clean (111) surface of iridium, band of the symmetric C-H stretch of CH3 bonded to C (2 modes per cell) at the reacting site after the step ZnEt* → Zn* + Et* (earlier: ZnEt2 dissociates at its bond to Et), 1.0 nm² cell | rev-vdW-DF2 (remark: not checked against measurements; the product may have lower forms) | infrared intensity (per cell, field normal to the surface): 3.8 km/mol
α-cristobalite SiO2(101) surface with 4.9 single silanol groups per nm², band of the O-H stretch of hydrogen-bonded OH bonded to Hf and Si (one mode per cell) at the reacting site after the step O-SiMe3* + HfCl4 → O-HfCl3* + SiMe3Cl (earlier: SiMe3(NMe2) binds at O-H and loses NMe2 as HNMe2), 1.6 nm² cell | DFT-PBEsol (remark: not checked against measurements; the product may have lower forms; rough, from few k-points) | infrared intensity (per cell, summed over both in-plane directions): 850 km/mol
2×1-reconstructed (100) face of germanium with each row consisting of identically oriented SH–Ge–Ge–H dimers, band of the S-H stretch of weakly hydrogen-bonded SH bonded to Ge (one mode per cell) at the reacting site before the step S-H* + HfCl4 → S-HfCl3* + HCl, 1.3 nm² cell | r²SCAN+rVV10 (remark: not checked against measurements) | infrared intensity (per cell, field normal to the surface): 0.1 km/mol
β-Si3N4(0001) with 6.0 NH2 and 6.0 NH per nm², band of the symmetric N-H stretch of weakly hydrogen-bonded NH2 bonded to Hf and Si (one mode per cell) at the reacting site before the step N-Hf(NH2)(NEtMe)2* + NH3 → N-Hf(NH2)2(NEtMe)* + HNEtMe (earlier: Hf(NEtMe)4 binds at N-H and loses NEtMe as HNEtMe, then NH3 replaces the grafted group's NEtMe with NH2, releasing HNEtMe), 1.5 nm² cell | DFT-PBEsol (remark: not checked against measurements; rough, from few k-points) | infrared intensity (per cell, summed over both in-plane directions): 33 km/mol
clean (0001) surface of ruthenium, band of the rock of CH3 bonded to three Ru (the lower in wavenumber of 2 such; one mode per cell) at the reacting site after the step GaMe3 → GaMe2* + Me*, 1.0 nm² cell | r²SCAN+rVV10 (remark: not checked against measurements; the product may have lower forms) | infrared intensity (per cell, field normal to the surface): 0.0 km/mol
clean (2 × 1) Si(001) surface, band of the symmetric Ge-H stretch of GeH3 bonded to Si (one mode per cell) at the reacting site after the step GeH4(g) → GeH3* + H* (at the two atoms of one dimer (bare Si and bare Si)), 2.4 nm² cell | r²SCAN+rVV10 (remark: not checked against measurements; the product may have lower forms) | infrared intensity (per cell, field normal to the surface): 20 km/mol
hydroxylated α-Al2O3(0001) slab bearing 15.3 bridging OH per square nanometer of surface, band of the Mo-O stretch of OH bonded to Mo (one mode per cell) at the reacting site after the step O-MoCl4* + H2O → O-MoCl3(OH)* + HCl (earlier: MoCl5 binds at O-H and loses Cl as HCl), 1.4 nm² cell | r²SCAN+rVV10 (remark: not checked against measurements; the product may have lower forms; less sure, as it couples to atoms that were held) | infrared intensity (per cell, field normal to the surface): 0.0 km/mol
bare Cu(111), band of the in-plane vibration of H bonded to three Cu (2 modes per cell) at the reacting site after the step EtSH → SEt* + H* (EtSH dissociates at a bond to H), 0.9 nm² cell | rev-vdW-DF2 (remark: not checked against measurements; the product may have lower forms) | infrared intensity (per cell, field normal to the surface): 0.1 km/mol
hydroxylated (001) face of monoclinic-phase HfO2 with bridge-bonded OH at an areal density of 7.6 nm⁻², band of the antisymmetric Mo-O stretch of O bonded to two Hf and Mo (mixed with the symmetric Hf-O stretch of O bonded to two Hf and Mo; the lower in wavenumber of 2 such; one mode per cell) at the reacting site after the step O-H* + O-MoO2Cl* → (O)2MoO2* + HCl (earlier: MoO2Cl2 binds at O-H and loses Cl as HCl), 1.1 nm² cell | r²SCAN+rVV10 (remark: not checked against measurements; the product may have lower forms; less sure, as it couples to atoms that were held) | infrared intensity (per cell, field normal to the surface): 4.1 km/mol
clean (110) surface of molybdenum, band of the antisymmetric deformation of CH3 bonded to In (2 modes per cell) at the reacting site after the step InMe3 → InMe2* + Me*, 1.1 nm² cell | r²SCAN+rVV10 (remark: not checked against measurements; the product may have lower forms) | infrared intensity (per cell, field normal to the surface): 0.1 km/mol
amorphous InGaZnO4 surface carrying 6.9 × 10¹⁴ OH/cm², band of the skeletal bend at N bonded to two C and Si (the highest in wavenumber of 3 such; one mode per cell) at the reacting site before the step O-SiH2(NEt2)* + H2O → O-SiH2(OH)* + HNEt2 (earlier: SiH2(NEt2)2 binds at O-H and loses NEt2 as HNEt2), 1.2 nm² cell | DFT-PBEsol (remark: not checked against measurements; one small patch, and a learned potential made the glass; rough, from few k-points) | infrared intensity (per cell, summed over both in-plane directions): 93 km/mol